Calculated properties

Compound; Space group; System; Method; Result
BeCd₃Se₂Te₂; Pmm2; -; DFT (PBEsol); bulk modulus 51 GPa
C29H23OP; Cc; at 1 GPa; DD-r2SCANH; calculated direct gap Eg,dir 5.795 eV
CaPdAlGe; R3m; -; vdW-DF2; E_form -0.62 eV per atom
InAl₅P₆; C222; -1.5% (001) biaxial strain; GFN1-xTB (tight binding); "strain-induced change in total energy 3.092 meV/atom; average in-plane stress (tensile positive) -1.497 GPa"